Calculations on a 2D form of monoclinic ordered Hf$_{0.5}$Zr$_{0.5}$SSe [No. 8] (number of layers: 2) with GGA-PBE yield an ionisation energy of 5.7 eV. With GGA-PBEsol, we obtain for a film, in (101) orientation, of Th$_{2}$Al (thickness ≈ 9 Å, Au substituted for the outermost Al) (remark: doubtful) a DOS near E$_{F}$ (about ±0.2 eV) of 1.309 states/eV per atom.